amorphous InGaZnO4 of low density (5.24 g/cm³), O atom (bonded to 3 In and 1 Ga; to 3 In without the defect; 3.69 Å from the defect) at interstitial H (charge -1; as a hydroxyl; nearest metals In at 2.6 Å, Zn at 2.6 Å, Ga at 3.0 Å, Ga at 3.0 Å and Ga at 3.1 Å) / HSE06 on r2SCAN geometries (remark: such values missed their lab check; a learned potential made the glass; metals trap two of the electrons, and in HSE06 such forms are almost never as stable as charge +1) / electric quadrupole coupling constant C_Q of the O-17 nucleus 2.35 MHz